First-principles data

We ran PET-OMat-S (machine-learned potential) on Re3Ge in I4/mmm and found that its ΔHf is 0.4 eV per atom.
When Ba2ZnSeO6 in Fm-3m ([001] axis strained uniaxially by -1.2%) is calculated with SevenNet-0 (machine-learned potential), the volume is 14 Å³ per atom.
We ran PET-MAD-S 1.6 (machine-learned potential) on IrPd2Ge4 in P-1 ([001] axis strained uniaxially by -1%) and found that its volume is 17 Å³ per atom.
When MoMn2Al5 in I4/mmm is calculated with SevenNet-l3i5 (machine-learned potential) (remark: without LO-TO splitting), the highest phonon wavenumber at q = 0 (without LO–TO splitting) is 347 cm⁻¹.